Simulation summary

Be3 Nb2 S6 in Pm / r2SCAN / total magnetic moment per atom: 0.00 Bohr magnetons per atom
Al3 Hf2 Pt3 in P63/mmc / PBE / total magnetic moment per atom: 0.00 Bohr magnetons per atom
Br3 F3 Ti2 in Amm2 / r²SCAN+rVV10 / calculated band-gap energy: 0.36 eV
CsMgFeP2 in P21/c / r²SCAN+rVV10 / volume: 24.8 Å3/atom
Fe3 Sn1 in Pm-3m / PBE / formation energy from the elements: 0.10 eV/atom
La2NiCoO6 in R-3 / r²SCAN+U / theoretical density: 7.13 g/cc / energy above the convex hull of competing phases: -13 meV/atom
Be3 Pr1 Ru2 in P6/mmm / PBE (remark: 4f levels left out) / calculated band-gap energy: 0.00 eV
Cs3 I1 O1 in P63/mmc / PBE / volume: 43.9 Å3/atom
Bi2 O6 Ti1 Zn1 in Pmm2 / HSE06+D3 / calculated smallest direct band-gap energy Eg,dir: 3.17 eV / theoretical density: 7.90 g/cc / energy above the convex hull of competing phases: 39 meV/atom
Co1 O2 Rb1 in Cmce / r²SCAN+rVV10 / theoretical density: 4.39 g/cc / energy above the convex hull of competing phases: 13 meV/atom / atomisation energy per atom: 4.35 eV/atom [experimental value: Co1 O2 Rb1 (orthorhombic, Pbca): density = 4.46 g/cm³ (powder, directly measured, not X-ray density)]
rocksalt EuTe / r2SCAN / bulk modulus: 35 GPa [experimental value: bulk modulus = 40 GPa]
cristobalite-type BPO4 in I-4 / diffusion Monte Carlo on cohesion (with LDA's fixed nodes, against r²SCAN+rVV10) / DMC correction to the cohesive energy: -0.12 eV/atom